Simulation summary

cinnabar (HgS) (P3221), +2% biaxial strain in the (0001) plane by SOGGA → computed electronic band gap 1.48 eV; vs experimental value: unstrained HgS (cinnabar (alpha), P3121): band gap = 2.1 eV (direct)
CdIr2Sn2 (P-3m1) by hybrid DFT (HSE06) → lowest zone-center optical phonon frequency (negative if imaginary) 76.37 cm^-1
CdH6IrRb (F-43m, No. 216) by hybrid DFT (HSE06) (remark: without LO-TO splitting) → top zone-centre optical mode 2065 cm^-1
ordered In0.4Al0.6As0.4Sb0.6 (R3m, No. 160) by hybrid DFT (HSE06) → lowest zone-center optical phonon frequency (negative if imaginary) 36.40 cm^-1
CuFrNaPo2 (I-4m2, No. 119) by PET-MAD-S 1.6 (machine-learned potential) (remark: doubtful: it relaxed to a cell whose proportions differ from the given one's by over 8%) → lowest zone-center optical phonon frequency (negative if imaginary) 25.49 cm^-1
MgCdS2 (I41/amd) by B3PW91 → computed lowest direct bandgap 2.843 eV
CN3TaZr3 (P4mm, No. 99) by hybrid DFT (HSE06) → density of states within about 0.2 eV of the Fermi energy 0.267 states/eV per atom
Cu5Mg (R32, No. 155) by SOGGA → atomic volume 12.2 Å^3/atom
ordered CaZnSe0.5Te1.5 (Cm, No. 8) by r2SCAN+D4 → conduction-band effective mass 0.27 m₀
CsNO3 (R32, No. 155) by vdW-DF-cx (remark: without LO-TO splitting) → top zone-centre optical mode 1331 cm^-1
Ca2GaSr (P4mm, No. 99) by DFT (PBEsol) → E_form -0.21 eV per atom
La2C2N4ClF (Pm) by PET-MAD-S 1.6 (machine-learned potential) → Debye characteristic temperature from elastic data 362.1 K
thortveitite (O7Sc2Si2) (C2/m, No. 12), (001) biaxial strain, ε = -2.4% by DFT (PBEsol) → lowest zone-center optical phonon frequency (negative if imaginary) 129.9 cm^-1, relative permittivity ε_r (electronic contribution, averaged over directions) 3.598, polarization-averaged long-wavelength refractive index 1.897; vs experimental value: unstrained O7Sc2Si2 (thortveitite, C2/m): refractive index = 1.809 (single crystal, at 589 nm, greatest principal value)
LaLiSTe (R-3m, No. 166) by TASK → conduction-band effective mass 1.37 m₀
NaInGeO4 (I-4) by SCAN (remark: doubtful: it includes the strain energy of another functional's geometry) → E_form -1.77 eV per atom
RbK4CuO2Te (P4/mmm) by MACE-MPA-0 (machine-learned potential) → VRH shear modulus G 8.51 GPa, E_Hill 22.53 GPa, elastic stiffness c11 37.96 GPa, elastic stiffness c12 10.29 GPa, elastic stiffness c13 12.98 GPa, elastic stiffness c33 43.98 GPa